Within one-shot HSE06 on r2SCAN+rVV10 orbitals and geometries, a free-standing (100) film of 2 cation layers cut from α-PbO2-type (Pbcn) SnO2 (indexed on a 4.7 × 5.7 × 5.2 Å cell, bare) (remark: not checked against measurements; the k-mesh can miss a band edge) is found to have an ionization energy averaged over both surfaces of 9.08 eV, an electron affinity referenced to the mean vacuum level of the two surfaces of 6.13 eV and a computed VBM–CBM gap (counting any surface states) of 2.94 eV.

Within r2SCAN+rVV10, a free-standing (112) film of 7 cation layers cut from tetragonal (P42/nmc) Hf0.5Zr0.5O2 (indexed on a 3.6 × 3.6 × 5.2 Å cell, Hf and Zr in alternate planes, bare) (remark: the same calculation in HSE06 missed its lab check; it may have no barrier to the lower form; only metastable; the k-mesh can miss a band edge) is found to have an E_vac − E_VBM(bulk) on the side with the higher vacuum level of 7.24 eV and an IP (bulk VBM, lower-vacuum-level side) of 7.11 eV.

a free-standing (001) film of 10 cation layers cut from rutile (P42/mnm) TiO2 (2×2 cell, with 8 HF taken up on each face per 84 Å² cell) was studied in r2SCAN+rVV10 (remark: not checked against measurements; sensitive to the arrangement of H; the k-mesh can miss a band edge), where its depth of the valence band maximum below the higher of the two surface vacuum levels equals 7.75 eV, its ionization energy of the surface with the lower vacuum level equals 7.73 eV, its higher-vacuum-level-side electron affinity equals 5.33 eV, its electron affinity of the surface with the lower vacuum level equals 5.31 eV and its computed VBM–CBM gap (counting any surface states) equals 2.42 eV.

a wurtzite GaN (10-10) slab model (space group P63mc, 6 cation layers, no substrate) (1 Sc_Ga in a bare 2×1 cell of 33 Å², dopants in the innermost layers) was studied in r2SCAN+rVV10 (remark: not checked against measurements; the k-mesh can miss a band edge), where its depth of the valence band maximum below the higher of the two surface vacuum levels equals 5.95 eV, its ionization energy of the surface with the lower vacuum level equals 5.87 eV, its higher-vacuum-level-side electron affinity equals 3.93 eV, its electron affinity of the surface with the lower vacuum level equals 3.85 eV and its computed VBM–CBM gap (counting any surface states) equals 2.02 eV.